DFT results

| Formula | Space group | System | Functional | Remark | Result |
|---|---|---|---|---|---|
| Sr3In4Al2(010) surface | C2/m | 7.3 Å film | r2SCAN+D3(BJ)-ATM | - | surface energy per unit area 0.89 J/m^2 |
| tetragonal silver indium disulfide | - | Sc_Ag, 1 in 8 | DFT (PBEsol) | doubtful | net μ_spin per cell 0.224 Bohr magnetons; highest spin moment of any atom 0.064 Bohr magnetons |
| Ni3Sn2(10-11) surface | R-3m | 8.8 Å film | DFT-LDA | - | workfunction 4.61 eV |
| La3IrPt2 | C2/m | - | DFT (r2SCAN) | - | cell parameter a 13.90 Å; lattice constant b 4.599 Å; length of lattice vector c 9.808 Å |
| Mg2ScZn(100) surface | I4/mmm | 9.0 Å film | r2SCAN+D3(BJ) | doubtful: it includes the strain energy of another functional's geometry | surface energy per unit area 1.32 J/m^2 |
| CrRu5Si4 | P4/mmm | - | DFT (PBEsol) | not the ground state | elastic tensor component C33 438.6 GPa; elastic tensor component C44 107.2 GPa; highest spin moment of any atom 1.796 Bohr magnetons; νH 0.282; aggregate compressional wave velocity VP 6.757 km/s; isotropic aggregate VS 3.724 km/s |
| NaLiPdZnO4 | P2/m | - | MACE-MPA-0 (machine-learned potential) | doubtful: the cell and its end members may not have kept one structure | energy relative to the composition-weighted average of Na2PdZnO4 and Li2PdZnO4 in their P2/m forms 38.25 meV atom⁻¹ |
| V2HfTa2C5 | R3m | B_C (next to 3 Hf and 3 Ta), 1 in 20 | OFR2 | - | DOS within ~0.4 eV of EF 0.358 states/eV per atom |